Computed values

Formula & Symmetry & System & Functional & Surface energy [J m-2] \\
\hline
SnSb3 & R3m & (10-14) surface & r2SCAN+rVV10 & 0.48 \\
Zr6FeTe2(11-20) & No. 189 & - & r2SCAN & 1.31 \\